| crystal | symmetry | method | ΔH$_f$ [eV per atom] |
|---|---|---|---|
| delafossite copper aluminum oxide | R$\bar{3}$m | PBE | -2.08 |